With SOGGA, we obtain for NbNiPt in Pma2 a net magnetic moment μ of 0.04 Bohr magnetons per atom. With GGA-PBEsol, we obtain for Fe3Co2Al3 in R3m a net magnetic moment μ of 0.42 Bohr magnetons per atom. With mBEEF, we obtain for Al4CdIn2La in P4/mmm (+1.5% uniaxial deformation along [110]) an electronic density of states near the Fermi level (within about 0.2 eV) of 0.337 states/eV per atom, an E_strained − E_unstrained of 0.669 meV per atom and an axial stress under uniaxial loading (tensile positive) of 0.658 GPa. Calculations on Ru2RhAl4 in R-3m with GGA-PBEsol yield an electronic density of states near the Fermi level (within about 0.2 eV) of 0.412 states/eV per atom, a Hill-averaged shear modulus GH of 67.05 GPa, an E_VRH of 178.0 GPa, a second-order elastic constant C11 of 288.7 GPa, a second-order elastic constant C12 of 124.5 GPa and a second-order elastic constant C13 of 108.4 GPa. Calculations on C2H5N3O3 in Cc (at 4 GPa) with HISS (remark: doubtful) yield an average electron effective mass of 1.98 m_e. With PET-OMAD-S (machine-learned potential), we obtain for Br6CaNi in R-3 a lowest optical-branch frequency at the BZ center (negative for an imaginary mode) of 53.41 cm⁻¹. Calculations on rock-salt indium phosphide in Fm-3m with PET-OMAD-S (machine-learned potential) yield a ΔHf of -0.02 eV per atom. Experiment gives InP (F-43m) a formation enthalpy of -88.7 kJ/mol (298 K). Calculations on CoMnPd2 in I4/mmm with GGA-PBEsol yield an electronic density of states near the Fermi level (within about 0.2 eV) of 0.891 states/eV per atom, an average Fermi velocity of 2.847 10⁵ m/s, a spin polarisation in the vicinity of the Fermi level of -48.80 %, a Hill-averaged shear modulus GH of 84.21 GPa, an E_VRH of 218.7 GPa and a second-order elastic constant C11 of 243.8 GPa. With r²SCAN, we obtain for FeMnPt2 in Pmmm (remark: not the ground state) an element-resolved orbital moment for the most magnetic element of 0.014 μB, a ν_VRH of 0.311, a longitudinal wave velocity of the polycrystalline aggregate of 4.634 km s⁻¹, a polycrystalline transverse sound velocity of 2.427 km s⁻¹ and an elastic-constant Debye temperature TD of 331.6 K. With CHGNet 0.3.0 (machine-learned potential), we obtain for CsRb2RhO4 in I-4m2 (-2% uniaxial strain along [001]) an E_strained − E_unstrained of 0.586 meV per atom and an axial stress under uniaxial loading (tensile positive) of -0.366 GPa. With HSE, we obtain for Cr3Hf2Ta3C8 in P2/m (+3% uniaxial strain along [001]) a calculated energy gap of 0.00 eV. With GGA-PBEsol, we obtain for Al5Cu2 in I4/mmm (biaxially strained by -1.5% in the (100) plane) a mean atomic volume of 14.5 Å^3/atom. Calculations on Ga4GeO4 in Cmc21 with r²SCAN yield a ΔHf of -1.49 eV per atom. Calculations on AuBiIn2Sn in P3m1 (biaxially strained by -1.5% in the (0001) plane) with HSE yield an electronic density of states near the Fermi level (within about 0.2 eV) of 0.409 states/eV per atom. Calculations on Ba3ZrTi2O9 in Amm2 (+0.5% biaxial strain in the (001) plane) with GW (G₀W₀@r²SCAN) yield a calculated energy gap of 3.58 eV. With PET-OMAD-S (machine-learned potential), we obtain for Cu3PS4 in P-43m (remark: without LO-TO splitting) an ω_max(Γ) of 442 cm⁻¹. Experiment gives Cu3PS4 (Pmn21) a highest zone-centre phonon of 539 cm⁻¹ (298 K, A' mode, IR and Raman).